Calculated properties

Crystal, System, Theory, Remark, "E_B(Ir 4f7/2) (E_F = 0, calibrated to one experimental line) [eV]", Ir 4f7/2 binding energy shift relative to the substrate peak [eV], Initial-state contribution to the Ir 4f7/2 core-level shift relative to the substrate peak [eV], Relaxation contribution to the Ir 4f7/2 chemical shift with respect to the substrate peak [eV]
pristine iridium (111) substrate, "surface Ir atom (bonded to 9 Ir, and to 2 O of the adsorbate; 0.1 Å above the adsorbate-free surface's top heavy atom) beside the adsorbed product of the step O2 → O* + O* (O2 dissociates at its O-O bond), θ = 0.98 nm⁻²", r2SCAN ΔSCF on r2SCAN+rVV10 geometries, the product may have lower forms, 60.82, 0.01, -0.01, 0.02